Simulation summary

[r²SCAN] MoP (40-41) twin boundary (WC type) (remark: not checked against measurements): grain boundary energy = 1.449 J/m², excess volume per area = 0.27 Å
[HSE06] Σ99 (557)[1-10] symmetric tilt grain boundary in diamond-cubic C (remark: not checked against measurements; a lower structure may exist): grain boundary energy = 2.704 J/m²
[r²SCAN] Ge (diamond cubic) Σ17[001](410) STGB (remark: not checked against measurements): grain boundary energy = 0.572 J/m², excess volume per area = 0.13 Å
[PBEsol] Σ11 (113)[1-10] symmetric tilt grain boundary in CsCl-type NiAl (remark: not checked against measurements): grain boundary energy = 1.076 J/m²
[RPBE] the Σ17 (410)[001] symmetric tilt grain boundary in fcc Cu (remark: the same calculation in r2SCAN missed its lab check): grain boundary energy = 0.801 J/m²
[RPBE] asymmetric 46.8° grain boundary (1 -12 8)/(14 -3 2) (Σ19) in fcc Rh (remark: not checked against measurements): grain boundary energy = 1.24 J/m²
[RPBE] the (30-31)[1-210] symmetric tilt grain boundary in hcp Ru (remark: the same calculation in r2SCAN missed its lab check; a lower structure may exist; may depend on the cell's size): grain boundary energy = 1.577 J/m²
[r²SCAN] Σ53 (6-41)[11-2] symmetric tilt grain boundary in CsCl-type RuAl (remark: not checked against measurements): grain boundary energy = 1.757 J/m², excess volume per area = 0.35 Å